Calculated properties

- bixbyite In2O3, N_{O}-N_{O} pair, charge +3, spin 1/2, about C1 symmetry, nucleus: In with 5 O at 2.09 to 2.20 Å and 1 N at 2.45 Å, 3.25 Å from the atom with the most spin: r2SCAN on HSE06 geometries (remark: the isotropic part lacks core polarization) isotropic ¹¹⁵In hyperfine coupling a 193 MHz, axial ¹¹⁵In hyperfine coupling b (A∥ = a + 2b) 16.9 MHz
- GaInO4Zn (P2/m), N_{i} center, Ga and Zn ordered in rows, charge +1, spin 1, about Cs symmetry, nucleus: In with 5 O at 2.09 to 2.26 Å and 1 N at 2.26 Å, 2.26 Å from the atom with the most spin, mean of 2 alike: HSE06 (remark: this charge is never the stable one; the isotropic part lacks core polarization) isotropic ¹¹⁵In hyperfine coupling a 51.6 MHz, axial ¹¹⁵In hyperfine coupling b (A∥ = a + 2b) 12.7 MHz